Task: estimate the DFT-r2SCAN result for tetragonal NaRu$_{5}$Zn$_{2}$Al$_{2}$As [P4/nmm].
Answer: crystal density 7.93 g cm⁻³, energy relative to competing phases 136 meV atom⁻¹, atomisation energy per atom 4.44 eV atom⁻¹ and N(E$_{F}$) 0.73 per eV per atom

Q: What does r2SCAN+rVV10 give for trigonal GdBi$_{11}$Ge$_{12}$Te$_{36}$ [P3]?
A: The crystal density is 6.42 g cm⁻³, the energy relative to competing phases is 30 meV atom⁻¹ and the atomisation energy per atom is 3.07 eV atom⁻¹.

Task: estimate the DFT-r2SCAN result for monoclinic W$_{5}$Mo$_{4}$Re$_{3}$Si$_{24}$ [C2/m].
Answer: crystal density 8.81 g cm⁻³, energy relative to competing phases 32 meV atom⁻¹, atomisation energy per atom 5.82 eV atom⁻¹ and N(E$_{F}$) 0.19 per eV per atom

Q: What does r2SCAN+U give for tetragonal Au$_{4}$MoO$_{5}$ [I$\bar{4}$]?
A: The crystal density is 8.51 g cm⁻³ and the energy relative to competing phases is 164 meV atom⁻¹.

Task: estimate the rev-vdW-DF2 result for CsRbS [Pnma].
Answer: crystal density 3.79 g cm⁻³ and energy relative to competing phases -19 meV atom⁻¹

Q: What does r2SCAN+rVV10 give for rhombohedral InAlF$_{6}$ [R$\bar{3}$]?
A: The crystal density is 4.44 g cm⁻³, the energy relative to competing phases is 3 meV atom⁻¹ and the atomisation energy per atom is 4.84 eV atom⁻¹.

Q: What does DFT-r2SCAN give for hexagonal AgPo [P6$_{3}$/mmc]?
A: The crystal density is 9.75 g cm⁻³, the energy relative to competing phases is 56 meV atom⁻¹, the atomisation energy per atom is 2.48 eV atom⁻¹ and the N(E$_{F}$) is 0.55 per eV per atom.

Task: estimate the DFT-r2SCAN result for 2H-copper indium oxide.
Answer: crystal density 6.39 g cm⁻³, energy relative to competing phases 21 meV atom⁻¹ and atomisation energy per atom 4.32 eV atom⁻¹

Task: estimate the DFT-r2SCAN result for Ca2CoSi [R3m].
Answer: crystal density 2.67 g cm⁻³, energy relative to competing phases 137 meV atom⁻¹, atomisation energy per atom 3.66 eV atom⁻¹ and N(E$_{F}$) 0.75 per eV per atom

Q: What does r2SCAN+rVV10 give for tetragonal CsCo$_{4}$Ge$_{3}$ [P4/mmm]?
A: The crystal density is 6.49 g cm⁻³, the energy relative to competing phases is 280 meV atom⁻¹, the atomisation energy per atom is 3.99 eV atom⁻¹ and the N(E$_{F}$) is 0.52 per eV per atom.

Task: estimate the r2SCAN+rVV10 result for pyrochlore In$_{2}$Ru$_{2}$O$_{7}$.
Answer: crystal density 7.31 g cm⁻³, energy relative to competing phases 44 meV atom⁻¹ and atomisation energy per atom 5.01 eV atom⁻¹

Task: estimate the DFT-r2SCAN result for rhombohedral Gd$_{5}$Sc$_{3}$O$_{12}$ [R$\bar{3}$].
Answer: crystal density 6.49 g cm⁻³, energy relative to competing phases 55 meV atom⁻¹ and atomisation energy per atom 7.04 eV atom⁻¹

Task: estimate the DFT-r2SCAN result for Cu3PSe3S [Pmn21].
Answer: crystal density 5.22 g cm⁻³ and energy relative to competing phases -1 meV atom⁻¹

Task: estimate the DFT-r2SCAN result for rhombohedral K$_{2}$BaAu$_{4}$ [R$\bar{3}$m].
Answer: crystal density 6.54 g cm⁻³, energy relative to competing phases 25 meV atom⁻¹, atomisation energy per atom 3.01 eV atom⁻¹ and N(E$_{F}$) 0.34 per eV per atom

Q: What does DFT-r2SCAN give for tetragonal Mn$_{8}$Co$_{13}$Sb$_{8}$ [I$\bar{4}$m2]?
A: The crystal density is 8.79 g cm⁻³, the energy relative to competing phases is 26 meV atom⁻¹, the atomisation energy per atom is 3.86 eV atom⁻¹ and the N(E$_{F}$) is 0.38 per eV per atom.

In the lab, NiF2 (tetragonal, P42/mnm) shows a density of 4.7 g/cm³.
Task: estimate the r2SCAN+U result for pyrite-type nickel difluoride.
Answer: crystal density 5.28 g cm⁻³ and energy relative to competing phases 41 meV atom⁻¹

Task: estimate the DFT-r2SCAN result for Zn2Sc3In5Sn2O18 [P3].
Answer: crystal density 6.29 g cm⁻³, energy relative to competing phases 46 meV atom⁻¹ and atomisation energy per atom 5.10 eV atom⁻¹

Q: What does DFT-r2SCAN give for triclinic NaSr$_{4}$GdAg$_{6}$(AsO$_{4}$)$_{6}$ [P1]?
A: The crystal density is 5.41 g cm⁻³ and the energy relative to competing phases is 40 meV atom⁻¹.

Q: What does r2SCAN+rVV10 give for hexagonal K$_{2}$Ag [P6$_{3}$/mmc]?
A: The crystal density is 2.04 g cm⁻³, the energy relative to competing phases is 209 meV atom⁻¹, the atomisation energy per atom is 1.46 eV atom⁻¹ and the N(E$_{F}$) is 0.52 per eV per atom.

Q: What does DFT-r2SCAN give for orthorhombic V$_{2}$W$_{10}$N$_{13}$ [Pmm2]?
A: The crystal density is 12.84 g cm⁻³, the energy relative to competing phases is 72 meV atom⁻¹, the atomisation energy per atom is 6.62 eV atom⁻¹ and the N(E$_{F}$) is 0.25 per eV per atom.

Q: What does r2SCAN+rVV10 give for rhombohedral LiTiW$_{6}$Si$_{14}$N$_{28}$ [R3]?
A: The crystal density is 6.11 g cm⁻³, the energy relative to competing phases is 48 meV atom⁻¹, the atomisation energy per atom is 6.35 eV atom⁻¹ and the N(E$_{F}$) is 0.10 per eV per atom.

Q: What does DFT-r2SCAN give for orthorhombic La$_{2}$SiO$_{2}$N$_{2}$ [Pnma]?
A: The crystal density is 6.08 g cm⁻³, the energy relative to competing phases is 64 meV atom⁻¹ and the atomisation energy per atom is 6.47 eV atom⁻¹.

Task: estimate the DFT (LDA) result for rhombohedral Ag$_{8}$ReSb$_{7}$Te$_{16}$ [R$\bar{3}$m].
Answer: crystal density 7.98 g cm⁻³, energy relative to competing phases 83 meV atom⁻¹ and N(E$_{F}$) 0.46 per eV per atom

Q: What does r2SCAN+rVV10 give for orthorhombic ScZr$_{5}$ZnSb [Immm]?
A: The crystal density is 6.80 g cm⁻³, the energy relative to competing phases is 82 meV atom⁻¹, the atomisation energy per atom is 5.16 eV atom⁻¹ and the N(E$_{F}$) is 0.71 per eV per atom.

In the lab, BiO(NO3) (phase not stated) shows a density of 4.93 g/cm³ (298 K).
Task: estimate the optB86b-vdW result for BiO(NO3) [P21/m].
Answer: crystal density 5.01 g cm⁻³ and energy relative to competing phases 48 meV atom⁻¹

In the lab, Fe2TiO4 (ulvöspinel, Fd-3m) shows a density of 4.8 g/cm³.
Q: What does r2SCAN+U give for monoclinic ferrous orthotitanate [C2/m]?
A: The crystal density is 4.76 g cm⁻³ and the energy relative to competing phases is 11 meV atom⁻¹.

Q: What does DFT-r2SCAN give for trigonal Ta$_{5}$C$_{3}$N$_{3}$ [P$\bar{3}$1m]?
A: The crystal density is 12.82 g cm⁻³, the energy relative to competing phases is 165 meV atom⁻¹, the atomisation energy per atom is 7.79 eV atom⁻¹ and the N(E$_{F}$) is 0.27 per eV per atom.

Task: estimate the r2SCAN+rVV10 result for half-Heusler HfPtSn.
Answer: crystal density 12.96 g cm⁻³, energy relative to competing phases -218 meV atom⁻¹ and atomisation energy per atom 6.50 eV atom⁻¹

Q: What does DFT-r2SCAN give for YCrF6 [R-3]?
A: The crystal density is 3.50 g cm⁻³, the energy relative to competing phases is 44 meV atom⁻¹ and the atomisation energy per atom is 5.36 eV atom⁻¹.

Task: estimate the DFT-r2SCAN result for hexagonal Hf$_{6}$RuSb$_{2}$ [P$\bar{6}$2m].
Answer: crystal density 12.45 g cm⁻³, energy relative to competing phases 15 meV atom⁻¹, atomisation energy per atom 6.05 eV atom⁻¹ and N(E$_{F}$) 0.64 per eV per atom

Task: estimate the DFT-r2SCAN result for orthorhombic Ti$_{4}$GeN$_{2}$ [Cmcm].
Answer: crystal density 5.63 g cm⁻³, energy relative to competing phases 46 meV atom⁻¹, atomisation energy per atom 6.01 eV atom⁻¹ and N(E$_{F}$) 0.46 per eV per atom

Q: What does DFT-r2SCAN give for monoclinic Y$_{3}$Ir$_{7}$Si$_{4}$ [C2/m]?
A: The crystal density is 12.61 g cm⁻³, the energy relative to competing phases is 67 meV atom⁻¹, the atomisation energy per atom is 6.81 eV atom⁻¹ and the N(E$_{F}$) is 0.33 per eV per atom.